Simulation summary

Formula; Space group; Case; Theory; Result
Ag₂Mn₃Ir; Pm, monoclinic; -; optB88-vdW; total magnetic moment per atom 0.6 μB per atom
SnIn₂Fe₆Sb; P-6m2, hexagonal; -; PBEsol+DMFT; "largest paramagnetic-state d-shell local moment at long times 2.284 μ_B; max. instantaneous d moment 2.583 μ_B"
MoSnS₄; -; atomically thin sheet, under an in-plane biaxial strain of +0.8%; HSE12s; E_vac − E_CBM 6.0 eV
TiPd2; I4/mmm; at 15 GPa; r2SCAN meta-GGA; "near-Fermi-level density of states (DOS, window half-width ≈ 0.2 eV) 0.600 states/eV per atom; average Fermi velocity 3.632 10⁵ m/s"